Computed values

formula  case  theory  permanent dipole moment [D]
gaseous SiBr(OMe)3  name: bromotrimethoxysilane  ωB97M-V without VV10//ωB97X-D3(BJ)  0.22